{"formula": "monoclinic perovskite BiMnO₃", "sg": "C2/c, no. 15", "expt.": "BiMnO3 (monoclinic perovskite, C2): ordered moment = 3.2 μB (for Mn, 20 K, neutron powder diffraction)", "xc": "PBE+D3", "spin moment of Mn [μB]": 3.42}
{"formula": "rutile NiF2", "sg": "P42/mnm", "expt.": "a = 4.651, c = 3.084 Å (tetragonal)", "xc": "GGA-PBE", "lattice constant a [Å]": 4.720, "lattice constant c [Å]": 3.095}
{"formula": "epsilon-TeI₄", "expt.": "TeI4 (phase not stated): formation enthalpy = -42.16 kJ/mol (298.15 K, e.m.f.)", "xc": "r²SCAN+D3", "energy of formation [eV/atom]": -0.1}
{"formula": "beta-MnS", "sg": "F-43m", "xc": "PBE+D3", "remark": "D3 may have made this false", "TO phonon at Γ [cm⁻¹]": 310}
{"formula": "NaMnF₃", "sg": "Pnma, no. 62", "xc": "r²SCAN0", "remark": "in its own antiferromagnetic order", "net moment [μB/atom]": 0.0}
{"formula": "Na₂Ti₆O₁₃", "sg": "C2/m, no. 12", "expt.": "band gap = 3.5 eV (powder)", "xc": "HSE", "calculated band gap [eV]": 4.7}
{"formula": "rhombohedral B4C", "sg": "R-3m", "expt.": "static permittivity = 10 (rhombohedral)", "xc": "revPBE", "static permittivity": 9}
{"formula": "AgVO2(IO3)2", "sg": "Pccn", "xc": "PBE+U", "volume [Å³/atom]": 15}
{"formula": "cubic NiO", "expt.": "zone-centre TO phonon = 400 cm⁻¹ (298 K, green NiO, infrared)", "xc": "rev-vdW-DF2", "TO phonon at Γ [cm⁻¹]": 353}
{"formula": "chalcopyrite CdSnP2", "sg": "I-42d", "expt.": "electronic permittivity = 10 (chalcopyrite, 300 K, unpolarized, infrared)", "xc": "HSEsol", "electronic permittivity": 9.85}
{"formula": "rock-salt CsF", "sg": "Fm-3m", "expt.": "band gap = 9.8 eV (single crystal, direct)", "xc": "LAK", "calculated band gap [eV]": 6.0}
{"formula": "TlAsSe2", "sg": "P21/c", "xc": "revPBE+D3", "lattice constant a [Å]": 6.183, "lattice constant b [Å]": 23.270, "lattice constant c [Å]": 12.105, "cell angle β [degrees]": 106.25}